Simulation summary

When Rh₃NiY₂ [P6₃/mmc] is calculated with r²SCAN, the magnetization is 0.098 T and the Fermi-level spin polarization is -20 %.

When Pd12CuAl3 [P4/mmm] is calculated with r²SCAN, the average QTAIM atomic volume of Pd is 16.5 Å3, the average QTAIM atomic volume of Cu is 11.3 Å3 and the average QTAIM atomic volume of Al is 7.1 Å3.

We ran r²SCAN on IrNb₅Ta₂ [I4/mmm] and found that its EFG Vzz (Ta) is 13.2 ×10²¹ V/m², its EFG asymmetry parameter η at the Ta site is 0.00, its magnitude of e²qQ/h at the Ta site is 1015 MHz and its highest NQR transition frequency for Ta is 217 MHz.

We ran r2SCAN+rVV10 on C₁₀H₁₀Li₂O₈S₂ [P2₁/c] and found that its average QTAIM atomic volume of Li is 3.0 Å3, its average QTAIM atomic volume of H is 4.3 Å3, its average QTAIM atomic volume of C is 11.3 Å3, its average QTAIM atomic volume of O is 18.2 Å3 and its average QTAIM atomic volume of S is 5.1 Å3.

When Pb₃BaBr₄F₄ [P4mm] is calculated with r2SCAN shifted to the HSE06 gap with spin–orbit coupling, the direct absorption onset at α = 1 μm⁻¹ is 3.99 eV, the calculated excess of the optical onset over the energy gap is 0.46 eV, the direct absorption onset at α = 10 μm⁻¹ is 4.15 eV, the absorption coefficient at 589 nm from direct transitions is 0.00 per μm and the ideal solar cell efficiency for a 0.5 μm thick absorber with direct absorption only is 0.3 %.

We ran HSE on PaK₂CsF₈ [I4̄m2] and found that its calculated minimum direct band gap is 6.69 eV, its calculated band gap with SOC is 6.47 eV and its calculated minimum direct band gap with spin-orbit coupling is 6.47 eV.

When MoTa [Pm3̄m] is calculated with r²SCAN, the bare plasma frequency ωpl is 8.08 eV, the RMS Fermi velocity is 8.66 ×10⁵ m/s and the ρλ is 6.88 ×10⁻¹⁶ Ω m².

When CsBa2Zn2F9 [R3m] is calculated with r2SCAN shifted to the HSE06 gap, the static refractive index n(0) is 1.56, the clamped-ion dielectric permittivity ε(∞) is 2.44, the refractive index at a wavelength of 589 nm is 1.57, the Δn (long-wavelength limit) is 0.002, the refractive-index anisotropy at 589 nm is 0.002 and the νd is 91.

We ran r²SCAN on PtYGe₂ [Cmcm] and found that its CIELAB lightness L* is 76, its CIE a* is 0.00, its CIELAB b* is 0.00 and its C*ab is 0.00.

When V4Cr2Al3C3 [C2/c] is calculated with r²SCAN, the formation enthalpy is -0.43 eV atom⁻¹.

When AlInLa [P6̄m2] is calculated with r²SCAN, the closest In–Al contact distance is 2.65 angstrom and the closest La–In contact distance is 3.48 angstrom.

When GaCu₂Sc₃ [P4/mmm] is calculated with r²SCAN, the EFG Vzz (Cu) is 0.94 ×10²¹ V/m², the EFG asymmetry parameter η at the Cu site is 0.00, the magnitude of e²qQ/h at the Cu site is 4.97 MHz, the highest NQR transition frequency for Cu is 2.49 MHz, the EFG Vzz (Ga) is -3.37 ×10²¹ V/m² and the EFG asymmetry parameter η at the Ga site is 0.00.

We ran r2SCAN+rVV10 on MgTe [P4/nmm] and found that its calculated bandgap is 2.34 eV. Experimentally, MgTe (phase not stated) has a band gap of 3.49 eV.

When carobbiite (potassium fluoride) is calculated with r2SCAN with spin–orbit coupling, the spin-orbit split-off energy is 0.063 eV, the SOC-induced valence-band spin splitting is 0.00 meV, the VB spin-splitting coefficient α is 0.00 eV Å, the CB spin splitting is 0.00 meV and the spin-splitting parameter α of the conduction band is 0.00 eV Å.

When Cu₂La₂As₃O [P2₁/m] is calculated with r²SCAN, the modulus of elasticity in shear is 33.1 GPa, the Young's modulus is 87.7 GPa, the ν is 0.32, the density is 6.84 g/cm3, the bulk modulus −V(∂P/∂V) is 82.4 GPa and the elastic anisotropy (universal index) is 3.0.

We ran r²SCAN on Be₂Pr₂SiO₇ [P4̄2₁m] and found that its energy separation ΔE to the next valence band is 0.00 eV.

We ran r2SCAN+rVV10 on C₇H₈ClCuN₃O₂ [P1̄] and found that its closest N–H contact distance is 1.04 angstrom, its closest C–H contact distance is 1.08 angstrom, its closest C–O contact distance is 1.23 angstrom, its closest C–N contact distance is 1.28 angstrom, its closest Cu–O contact distance is 1.94 angstrom and its closest Cu–Cl contact distance is 2.29 angstrom.

When C₆H₁₀O₃ [P3₂] is calculated with r2SCAN+rVV10, the energy above hull (E_hull) is 152 meV per atom, the cohesion energy is 4.54 eV atom⁻¹ and the density is 1.38 g/cm3.

When NpIn₂HgBr₆ [R3] is calculated with r2SCAN+rVV10, the me* (∥ ab) is 30 m_0.

When Ta3NbFe2 [P4/mmm] is calculated with r²SCAN, the Ta-5d N(EF) per eV per Ta atom is 0.60, the Nb-4d N(EF) per eV per Nb atom is 0.69 and the Fe-3d N(EF) per eV per Fe atom is 0.50.

When ZnNa₂AsH [P2₁/m] is calculated with r²SCAN, the energy above hull (E_hull) is 0.0 meV per atom, the cohesion energy is 2.21 eV atom⁻¹ and the density is 3.44 g/cm3.

When SbO₅As [P2₁2₁2₁] is calculated with r²SCAN, the bulk modulus −V(∂P/∂V) is 64.7 GPa.

When Au₃Pd₂Ca₄ [P3̄m1] is calculated with r²SCAN, the Fermi-level density of states is 0.36 per eV per atom.

When AuPdRhHf [Pmmm] is calculated with r²SCAN, the EFG Vzz (Pd) is -7.35 ×10²¹ V/m², the EFG asymmetry parameter η at the Pd site is 0.48, the magnitude of e²qQ/h at the Pd site is 117 MHz and the highest NQR transition frequency for Pd is 33.8 MHz.